Calculated properties

Formula  System  Functional  Remark  ¹⁷O QCC (C_Q) [MHz]  Quadrupolar asymmetry parameter ηQ
InGaZnO4 (amorphous, low density, 5.24 g/cm³)  O atom (bonded to 2 In and 1 Ga; 3.62 Å from the defect) at interstitial H (charge -1; as a hydroxyl; nearest metals Ga at 2.5 Å, In at 2.6 Å, Zn at 2.8 Å, In at 3.0 Å and In at 3.1 Å)  r2SCAN  such values missed their lab check; a learned potential made the glass; metals trap two of the electrons, and in HSE06 such forms are almost never as stable as charge +1  4.41  0.80